PBEsol predicts that Si_P in BaYP2O8 (P-3m1) (1 in 6) has a substitutional energy of 1.96 eV.